Y15FeGe16O56 (space group Cm) | DFT-r2SCAN | enthalpy of formation -2.8 eV/atom
CaAl2O4 (space group P21/c), point defect Zn_Al | the study of a defect (r2SCAN, along one configuration coordinate) | full width at half-maximum (FWHM) of the defect-related PL band at 300 K 0.80 eV | Huang–Rhys parameter S of the defect center 27.5
Sc6MnSb2 (space group P-62m) | DFT-r2SCAN | atomic volume 23 Å^3/atom
LiNiNbO4 (space group P4322), (111) surface plane | DFT-r2SCAN (remark: may be polar) | surface energy σ 1.1 J/m^2